| formula | case | functional | electron affinity [eV] |
|---|---|---|---|
| Ca2In2S5 | sheet, two layers, parallel, S over a deeper S | r2SCAN+rVV10 | 4.77 |
| boron monoselenide | freestanding sheet, bilayer, one layer rotated by 180°, Se directly above Se | HSE06+D3 | 2.71 |